DFT results

* AlH(CH₃)₂Cl on the Al-terminated (001) surface of θ-phase CuAl₂: rev-vdW-DF2 (remark: an adsorbate has partly split) shortest bond from adsorbate Al to surface Al 2.81 Å, minimum adsorbate–surface Cl–Al distance 2.23 Å, minimum adsorbate–surface H–Al distance 1.68 Å, r(Al–C) within the adsorbate 1.99 Å, r(Al–Cl) within the adsorbate 2.84 Å, r(Al–H) within the adsorbate 1.83 Å